Calculated properties

Task: estimate the r²SCAN+rVV10 result for hexagonal cesium arsenide (space group P6$_{3}$cm).
Answer: bulk modulus 11 GPa

Q: What does HSE06 give for monoclinic RaV(PO$_{4}$)$_{2}$ (space group C2/m)?
A: The theoretical band gap is 3.03 eV.

Q: What does r2SCAN give for tetragonal La$_{2}$Pt$_{4}$SbAs$_{3}$ (space group P-4m2)?
A: The interband ε2 (0.5 eV) is 62, the interband ε2 (0.75 eV) is 50, the interband ε2 (1 eV) is 26, the interband ε2 (1.25 eV) is 17, the interband ε2 (1.5 eV) is 14 and the interband ε2 (2 eV) is 16.

Task: estimate the r2SCAN result for hexagonal Sc$_{6}$ZnAs$_{2}$ (space group P-62m).
Answer: unscreened plasma energy of free electrons 1.86 eV, least unscreened plasma energy over polarisations 1.52 eV, lowest plasmon 15.41 eV, plasmonic quality −ε1/ε2 at 633 nm 0.07, sunlight absorbed by an opaque piece 53 % and daylight through a 10 nm film 37 %

Q: What does r²SCAN+rVV10 give for orthorhombic Ra$_{2}$CeS$_{4}$ (space group Pbam)?
A: The distance to the next valence band is 0.00 eV.

Q: What does r²SCAN+rVV10 shifted to the HSE06 gap give for triclinic C$_{20}$H$_{22}$Mo$_{2}$N$_{2}$O$_{8}$ (space group P-1)?
A: The theoretical onset above band gap is 0.01 eV, the onset of direct absorption at 10 per μm is 1.49 eV, the direct absorption at 589 nm is 0.00 per μm and the efficiency of an ideal solar cell 0.5 μm thick by direct absorption is 14.5 %.

Q: What does r2SCAN give for Pd9Cu2Zn (space group P4/mmm)?
A: The permittivity at 633 nm (ε1) is -13 and the permittivity at 633 nm (ε2) is 18.

Task: estimate the r2SCAN result for monoclinic Sr$_{8}$CuAg$_{2}$ (space group Cm).
Answer: resistivity times mean free path along worst axis 56.9 ×10⁻¹⁶ Ω m² and spin polarisation of current 6 %